## WCrMn4 in F-43m, no. 216
TM results
density of states within about 0.4 eV of the Fermi level: 1.342 states/eV per atom

## Ti3IrPdIn3 in P-6, Zr substituting for Ti, 1 in 9
vdW-DF2 results
density of states within about 0.4 eV of the Fermi level: 0.728 states/eV per atom

## Ti2VMo5N4 in Pmm2, no. 25, neutral titanium monovacancy (v(Ti)) (site 1 of 2), 24-atom host supercell
LAK results
density of states within about 0.4 eV of the Fermi level: 0.531 states/eV per atom

## ScGe2 in C2/c, Al substituting for Ge (site 2 of 3), 1 in 32
DFT (r2SCAN) results
density of states within about 0.4 eV of the Fermi level: 0.389 states/eV per atom

## MnFe14Co in Cmmm, no. 65
DFT (PBEsol) results
density of states within about 0.4 eV of the Fermi level: 0.987 states/eV per atom
spin polarisation near the Fermi level: 32.73 %
largest spin moment on one atom: 2.284 μB

## PdTe2 in P-3m1, Ir substituting for Pd, 1 in 9
r2SCAN+SOC results
density of states within about 0.4 eV of the Fermi level: 0.430 states/eV per atom

## Ti5O2 in C2/c, no. 15
hybrid DFT (HSE06) results
density of states within about 0.4 eV of the Fermi level: 0.371 states/eV per atom

## Pt9NiSi5 in I-4m2, no. 119, neutral platinum monovacancy (VPt) (site 1 of 5), 30-atom host supercell
DFT (r2SCAN) results
density of states within about 0.4 eV of the Fermi level: 0.322 states/eV per atom

## HfV2WN2 in P4mm, no. 99, phosphorus-for-nitrogen substitution (P(N)) (next to 4 Hf, 1 V and 1 W), x_P = 25%
DFT (LDA) results
density of states within about 0.4 eV of the Fermi level: 0.655 states/eV per atom

## Y2RhAl8 in P4/mmm, no. 123
DFT (PBEsol) results
density of states within about 0.4 eV of the Fermi level: 0.289 states/eV per atom

## Rh4Ni in I4/m
hybrid DFT (HSE06) results
density of states within about 0.4 eV of the Fermi level: 1.048 states/eV per atom

## 9R-barium ruthenate, aluminum-for-ruthenium substitution (AlRu) (site 1 of 2), substitution level 1/6
hybrid DFT (HSE06) results
density of states within about 0.4 eV of the Fermi level: 0.345 states/eV per atom